Relaxed structures from a DFT study of the etch step (*N)2(*NH)Si(OH) + H2O(g) + H2O(g) → (*N)(*NH)Si(OH)2 + *NH + H2O(g) (H2O breaking the Si-N back bond (to *N), with a second H2O as the proton's relay) on amorphous Si3N4 with 4.3 NH2 and 4.3 NH per nm²

They can include metastable forms, forms that only their symmetry keeps from distorting, and reference structures, such as a clean host or a free molecule. Many lattices were held, and may come from another functional. Learned potentials proposed many of the starting structures, and made any amorphous part.

A slab (29 H, 45 N, 2 O and 31 Si atoms), relaxed in r2SCAN+rVV10 with the first 39 atoms held:
107
Lattice="10.7284 0 0 0.5929 10.8538 0 0 0 22.5" pbc="T T F"
H 2.188 4.547 6
H 5.754 2.33 6.18
H 10.494 4.261 6.169
H 3.997 7.335 6.398
H 6.981 8.052 6.418
H 3.483 2.948 6.589
H 6.258 10.457 6.727
H 5.228 4.859 6.786
Si 1.007 4.577 6.898
H 1.956 8.568 7.009
H 10.335 1.802 7.179
N 3.734 6.919 7.282
Si 5.192 1.868 7.478
N 3.711 2.662 7.536
N 8.811 6.255 7.483
H 2.967 10.382 7.474
N 5.474 0.144 7.553
H 8.732 0.884 7.606
H 11.187 8.916 7.608
N 0.959 6.191 7.706
Si 7.428 7.49 7.714
N 8.138 0.096 7.828
Si 4.791 5.75 7.882
Si 2.231 7.385 7.867
N 10.335 8.554 8.019
N 1.193 3.546 8.275
Si 10.277 6.88 8.401
N 3.258 10.443 8.433
Si 10.619 2.415 8.501
N 6.178 6.616 8.522
Si 6.697 0.455 8.707
N 6.376 2.136 8.839
Si 2.889 3.427 8.774
Si 9.291 9.658 8.783
Si 8.696 4.95 8.914
N 7.897 8.588 8.904
N 9.094 3.269 8.985
N 3.942 4.813 9.137
N 2.371 7.853 9.543
Si 2.237 0.79 9.62
N 0.518 1.136 9.569
Si 3.471 9.256 9.631
Si 7.531 3.031 9.78
N 9.806 5.937 9.784
N 7.255 4.731 9.864
N 3.067 2.248 10.012
N 4.96 8.624 10.034
Si 6.629 8.906 10.042
Si 6.423 6.192 10.214
N 7.049 10.538 10.339
N 9.602 10.557 10.326
Si 3.939 5.057 10.838
N 3.347 10.536 10.817
Si 10.5 0.262 10.911
Si 1.945 7.053 11.091
N 7.045 7.574 11.077
N 8.082 2.526 11.331
N 2.316 5.338 11.288
N 5.017 6.258 11.257
Si 10.031 5.741 11.452
Si 8.343 10.41 11.509
N 4.642 3.734 11.609
Si 4.667 7.907 11.634
N 0.911 9.665 11.617
Si 3.633 2.414 11.655
N 11.079 7.063 11.705
N 10.582 4.15 11.902
H 7.322 2.602 12.002
N 2.988 7.96 12.168
N 10.513 1.342 12.297
Si 9.544 2.793 12.261
Si 4.215 10.608 12.301
N 4.538 1.167 12.39
Si 1.507 4.288 12.448
Si 10.559 8.563 12.382
N 8.896 8.907 12.351
H 5.154 3.931 12.463
N 8.687 6.018 12.486
Si 7.889 7.523 12.545
N 2.212 2.691 12.62
N 5.208 9.235 12.616
Si 2.037 9.298 12.877
N 7.28 0.376 12.955
Si 1.264 1.385 13.267
H 8.71 5.468 13.335
N 2.832 10.746 13.375
Si 5.864 1.202 13.469
H 5.475 9.075 13.579
H 8.267 10.707 13.731
O 6.162 2.772 13.818
N 8.89 3.051 13.883
N 0.744 8.724 13.875
H 7.114 3.033 13.957
N 1.567 5.093 13.974
H 2.184 5.893 14.033
N 7.06 7.554 14.048
H 8.845 2.153 14.36
H 9.532 3.605 14.443
H 6.8 6.7 14.518
H 0.826 7.947 14.519
H 7.202 8.311 14.699
O 5.484 0.355 14.839
H 1.637 4.52 14.803
N 0.795 1.872 14.862
H 4.7 0.654 15.308
H 0.154 1.229 15.315
H 1.592 1.98 15.481

A slab (29 H, 45 N, 2 O and 31 Si atoms), relaxed in r2SCAN+rVV10 with the first 39 atoms held:
107
Lattice="10.7284 0 0 0.5929 10.8538 0 0 0 22.5" pbc="T T F"
H 2.188 4.547 6
H 5.754 2.33 6.18
H 10.494 4.261 6.169
H 3.997 7.335 6.398
H 6.981 8.052 6.418
H 3.483 2.948 6.589
H 6.258 10.457 6.727
H 5.228 4.859 6.786
Si 1.007 4.577 6.898
H 1.956 8.568 7.009
H 10.335 1.802 7.179
N 3.734 6.919 7.282
Si 5.192 1.868 7.478
N 3.711 2.662 7.536
N 8.811 6.255 7.483
H 2.967 10.382 7.474
N 5.474 0.144 7.553
H 8.732 0.884 7.606
H 11.187 8.916 7.608
N 0.959 6.191 7.706
Si 7.428 7.49 7.714
N 8.138 0.096 7.828
Si 4.791 5.75 7.882
Si 2.231 7.385 7.867
N 10.335 8.554 8.019
N 1.193 3.546 8.275
Si 10.277 6.88 8.401
N 3.258 10.443 8.433
Si 10.619 2.415 8.501
N 6.178 6.616 8.522
Si 6.697 0.455 8.707
N 6.376 2.136 8.839
Si 2.889 3.427 8.774
Si 9.291 9.658 8.783
Si 8.696 4.95 8.914
N 7.897 8.588 8.904
N 9.094 3.269 8.985
N 3.942 4.813 9.137
N 2.371 7.853 9.543
Si 2.237 0.791 9.618
N 0.518 1.135 9.569
Si 3.469 9.257 9.631
Si 7.531 3.03 9.78
N 9.807 5.941 9.787
N 7.256 4.731 9.864
N 3.07 2.247 10.01
N 4.959 8.628 10.038
Si 6.629 8.905 10.042
Si 6.423 6.192 10.214
N 7.049 10.537 10.339
N 9.601 10.555 10.326
Si 3.938 5.058 10.839
N 3.344 10.537 10.816
Si 10.501 0.258 10.91
Si 1.944 7.051 11.093
N 7.045 7.574 11.076
N 8.082 2.523 11.33
N 2.311 5.336 11.279
N 5.016 6.259 11.257
Si 10.028 5.735 11.454
Si 8.343 10.408 11.509
N 4.644 3.736 11.608
Si 4.662 7.907 11.633
N 0.909 9.655 11.61
Si 3.637 2.414 11.652
N 11.083 7.052 11.734
N 10.582 4.148 11.904
H 7.323 2.599 12.002
N 2.986 7.965 12.164
N 10.514 1.335 12.296
Si 9.545 2.788 12.259
Si 4.216 10.61 12.296
N 4.543 1.165 12.383
Si 1.516 4.282 12.447
Si 10.556 8.563 12.387
N 8.895 8.903 12.351
H 5.135 3.938 12.474
N 8.681 6.013 12.483
Si 7.886 7.521 12.548
N 2.213 2.686 12.612
N 5.207 9.234 12.618
Si 2.04 9.303 12.871
N 7.281 0.372 12.955
Si 1.266 1.386 13.265
H 8.673 5.455 13.326
N 2.835 10.748 13.372
Si 5.865 1.198 13.467
H 5.43 9.093 13.595
H 8.268 10.703 13.731
O 6.16 2.765 13.823
N 8.884 3.036 13.882
N 0.739 8.761 13.875
H 7.113 3.026 13.96
N 1.705 5.029 13.981
H 1.561 6.027 14.045
N 7.122 7.544 14.077
H 8.846 2.134 14.351
H 9.521 3.589 14.448
H 6.565 6.783 14.435
H 0.79 8.086 14.625
H 7.065 8.372 14.648
O 5.479 0.343 14.833
H 1.372 4.546 14.803
N 0.804 1.885 14.858
H 4.723 0.674 15.326
H 0.199 1.227 15.34
H 1.607 2.048 15.457

A slab (29 H, 45 N, 2 O and 31 Si atoms), relaxed in r2SCAN+rVV10 with the first 39 atoms held:
107
Lattice="10.7284 0 0 0.5929 10.8538 0 0 0 22.5" pbc="T T F"
H 2.188 4.547 6
H 5.754 2.33 6.18
H 10.494 4.261 6.169
H 3.997 7.335 6.398
H 6.981 8.052 6.418
H 3.483 2.948 6.589
H 6.258 10.457 6.727
H 5.228 4.859 6.786
Si 1.007 4.577 6.898
H 1.956 8.568 7.009
H 10.335 1.802 7.179
N 3.734 6.919 7.282
Si 5.192 1.868 7.478
N 3.711 2.662 7.536
N 8.811 6.255 7.483
H 2.967 10.382 7.474
N 5.474 0.144 7.553
H 8.732 0.884 7.606
H 11.187 8.916 7.608
N 0.959 6.191 7.706
Si 7.428 7.49 7.714
N 8.138 0.096 7.828
Si 4.791 5.75 7.882
Si 2.231 7.385 7.867
N 10.335 8.554 8.019
N 1.193 3.546 8.275
Si 10.277 6.88 8.401
N 3.258 10.443 8.433
Si 10.619 2.415 8.501
N 6.178 6.616 8.522
Si 6.697 0.455 8.707
N 6.376 2.136 8.839
Si 2.889 3.427 8.774
Si 9.291 9.658 8.783
Si 8.696 4.95 8.914
N 7.897 8.588 8.904
N 9.094 3.269 8.985
N 3.942 4.813 9.137
N 2.371 7.853 9.543
Si 2.221 0.787 9.616
N 0.505 1.134 9.577
Si 3.466 9.25 9.625
Si 7.534 3.03 9.792
N 9.807 5.945 9.782
N 7.258 4.731 9.864
N 3.062 2.241 10.009
N 4.955 8.62 10.036
Si 6.625 8.896 10.039
Si 6.431 6.189 10.212
N 7.038 10.529 10.345
N 9.59 10.546 10.341
Si 3.951 5.049 10.838
N 3.315 10.523 10.81
Si 10.482 0.274 10.931
Si 1.952 7.05 11.091
N 7.049 7.571 11.078
N 8.118 2.527 11.323
N 2.334 5.339 11.287
N 5.027 6.247 11.258
Si 10.045 5.737 11.447
Si 8.325 10.381 11.518
Si 3.635 2.399 11.646
N 4.656 3.714 11.602
Si 4.666 7.893 11.631
N 0.898 9.672 11.637
N 11.089 7.064 11.713
N 10.623 4.143 11.842
H 7.423 2.191 11.977
N 2.987 7.965 12.165
N 10.507 1.351 12.321
Si 9.551 2.833 12.281
Si 4.192 10.579 12.271
N 4.525 1.13 12.353
H 5.2 3.932 12.427
Si 1.526 4.278 12.434
Si 10.55 8.559 12.391
N 8.885 8.9 12.37
N 8.723 6.016 12.498
N 2.226 2.676 12.62
Si 7.89 7.496 12.552
N 5.208 9.223 12.609
N 7.233 0.42 12.934
Si 2.031 9.293 12.886
H 8.654 5.318 13.242
Si 1.261 1.386 13.273
N 2.841 10.737 13.39
Si 5.762 1.071 13.51
H 5.426 9.038 13.58
H 7.888 0.243 13.693
N 8.935 3.269 13.834
N 0.736 8.734 13.886
N 1.716 5.025 13.974
H 1.619 6.032 13.99
N 7.017 7.52 14.037
O 6.093 2.597 14.061
H 8.015 2.952 14.114
H 9.605 3.169 14.588
H 6.944 6.662 14.563
H 0.792 8.033 14.611
H 5.459 2.947 14.694
H 7.161 8.305 14.657
O 5.268 0.199 14.824
H 1.226 4.608 14.756
H 4.312 0.144 14.949
N 0.784 1.891 14.86
H 0.138 1.256 15.319
H 1.56 2.058 15.49

A slab (29 H, 45 N, 2 O and 31 Si atoms), relaxed in r2SCAN+rVV10 with the first 39 atoms held:
107
Lattice="10.7284 0 0 0.5929 10.8538 0 0 0 22.5" pbc="T T F"
H 2.188 4.547 6
H 5.754 2.33 6.18
H 10.494 4.26 6.169
H 3.997 7.335 6.398
H 6.981 8.052 6.418
H 3.483 2.948 6.589
H 6.258 10.457 6.727
H 5.228 4.858 6.786
Si 1.007 4.578 6.898
H 1.956 8.568 7.009
H 10.335 1.802 7.178
N 3.734 6.919 7.282
Si 5.192 1.868 7.478
N 3.711 2.662 7.536
N 8.811 6.255 7.483
H 2.967 10.382 7.474
N 5.474 0.144 7.553
H 8.732 0.884 7.606
H 11.187 8.916 7.608
N 0.959 6.191 7.706
Si 7.428 7.49 7.714
N 8.138 0.096 7.828
Si 4.791 5.75 7.882
Si 2.231 7.385 7.867
N 10.335 8.554 8.019
N 1.193 3.546 8.276
Si 10.277 6.88 8.401
N 3.258 10.443 8.433
Si 10.619 2.415 8.501
N 6.178 6.616 8.522
Si 6.696 0.455 8.708
N 6.376 2.136 8.84
Si 2.89 3.427 8.774
Si 9.291 9.658 8.783
Si 8.696 4.95 8.914
N 7.897 8.588 8.904
N 9.094 3.269 8.985
N 3.942 4.813 9.137
N 2.371 7.853 9.543
Si 2.238 0.791 9.618
N 0.518 1.135 9.569
Si 3.47 9.257 9.631
Si 7.531 3.03 9.78
N 9.808 5.94 9.786
N 7.255 4.731 9.864
N 3.071 2.247 10.01
N 4.959 8.626 10.036
Si 6.628 8.905 10.042
Si 6.423 6.192 10.213
N 7.049 10.537 10.339
N 9.602 10.554 10.327
Si 3.938 5.058 10.838
N 3.346 10.538 10.816
Si 10.501 0.258 10.91
Si 1.945 7.051 11.093
N 7.046 7.574 11.076
N 8.083 2.525 11.331
N 2.312 5.336 11.278
N 5.016 6.259 11.256
Si 10.03 5.735 11.453
Si 8.343 10.407 11.509
N 4.644 3.736 11.608
Si 4.663 7.907 11.634
N 0.91 9.656 11.611
Si 3.638 2.414 11.652
N 11.083 7.053 11.733
N 10.583 4.148 11.903
H 7.324 2.602 12.003
N 2.987 7.965 12.163
N 10.514 1.335 12.297
Si 9.547 2.788 12.258
Si 4.218 10.61 12.297
N 4.543 1.167 12.385
Si 1.518 4.282 12.446
Si 10.556 8.563 12.387
N 8.895 8.902 12.353
H 5.134 3.94 12.474
N 8.684 6.013 12.484
Si 7.886 7.52 12.546
N 2.213 2.686 12.611
N 5.208 9.235 12.615
Si 2.041 9.303 12.871
N 7.282 0.373 12.955
Si 1.267 1.385 13.264
H 8.666 5.441 13.317
N 2.835 10.748 13.373
Si 5.867 1.201 13.467
H 5.462 9.085 13.583
H 8.27 10.705 13.732
O 6.165 2.769 13.818
N 8.89 3.043 13.882
N 0.74 8.76 13.876
H 7.117 3.029 13.958
N 1.708 5.029 13.978
H 1.58 6.029 14.044
N 7.085 7.549 14.058
H 8.855 2.144 14.359
H 9.531 3.599 14.441
H 6.668 6.735 14.479
H 0.793 8.082 14.623
H 7.142 8.332 14.689
O 5.483 0.351 14.836
H 1.383 4.548 14.805
N 0.803 1.883 14.859
H 4.711 0.667 15.314
H 0.198 1.223 15.338
H 1.607 2.04 15.458
